Calculated properties

Mg on Al's site next to a vacancy of Al in wurtzite AlN (P63mc) was studied in DFT-r2SCAN (remark: Mg_Al–v_Al(-4) may not be converged; Mg_Al–v_Al can rearrange into a lower defect), where its transition level above valence band (-3/-4) equals 2.88 eV.
An O self-interstitial in yavapaiite-type BaSn(PO<sub>4</sub>)<sub>2</sub> was studied in DFT-HSE06 (remark: further charges may be stable), where its transition level above valence band (+1/0) equals 2.18 eV, its transition level below conduction band (+1/0) equals 3.76 eV, its transition level above valence band (0/-2) equals 3.31 eV and its transition level below conduction band (0/-2) equals 2.63 eV.
Within DFT-HSE06, a vacant P site in barium tin phosphide (Ba<sub>3</sub>Sn<sub>2</sub>P<sub>4</sub>) (P2<sub>1</sub>/c) (4e site (0.07, 0.68, 0.2)) (remark: further charges may be stable) is found to have a transition level above valence band (+1/0) of 1.33 eV and a transition level below conduction band (+1/0) of 0.02 eV.
Se vacancy in Se2S (C2) was studied in DFT-HSE06 (remark: From another starting structure this defect rearranged the whole cell, so a lower form exists, its energies are upper limits, and its levels may be wrong), where its transition level above valence band (+1/0) equals 0.57 eV, its transition level below conduction band (+1/0) equals 1.48 eV, its transition level above valence band (0/-1) equals 0.72 eV, its transition level below conduction band (0/-1) equals 1.32 eV, its transition level above valence band (-1/-2) equals 1.47 eV and its transition level below conduction band (-1/-2) equals 0.58 eV.
Within DFT-r2SCAN, S on O's site next to Sr on Hf's site in monoclinic HfO2 (P21/c) (remark: S_O–Sr_Hf(+4) may not be converged) is found to have a transition level above valence band (+4/+2) of 0.82 eV.
A vanadium self-interstitial in yttrium orthovanadate (YVO<sub>4</sub>) (I4<sub>1</sub>/amd) was studied in DFT-HSE06 (remark: further charges may be stable), where its transition level above valence band (+4/+3) equals 0.81 eV, its transition level below conduction band (+4/+3) equals 3.76 eV, its transition level above valence band (+3/+2) equals 2.19 eV, its transition level below conduction band (+3/+2) equals 2.38 eV, its transition level above valence band (+2/+1) equals 2.98 eV and its transition level below conduction band (+2/+1) equals 1.59 eV.
Within DFT-HSE06, a vacant Cd site in CdGa<sub>4</sub>Sb<sub>4</sub>Se (R3m) is found to have a transition level above valence band (0/-1) of 0.03 eV, a transition level below conduction band (0/-1) of 0.77 eV, a transition level above valence band (-1/-2) of 0.11 eV and a transition level below conduction band (-1/-2) of 0.69 eV.
Within r2SCAN with HSE06 band edges, a Co dopant on a Hf site in hafnium pyroarsenate (HfAs<sub>2</sub>O<sub>7</sub>) (P2<sub>1</sub>/c) (remark: further charges may be stable) is found to have a transition level above valence band (+1/0) of 1.01 eV, a transition level below conduction band (+1/0) of 5.23 eV, a transition level above valence band (0/-1) of 2.20 eV, a transition level below conduction band (0/-1) of 4.05 eV, a transition level above valence band (-1/-2) of 3.72 eV and a transition level below conduction band (-1/-2) of 2.53 eV.